Task: estimate the r²SCAN result for Mn3SiC in Cmcm.
Answer: B_0 188 GPa

Task: estimate the r²SCAN result for Co2TaO6 in P42/mnm.
Answer: B_0 259 GPa